Q: What does r2SCAN give for WC3O8 [C2]?
A: The theoretical band gap is 0.00 eV.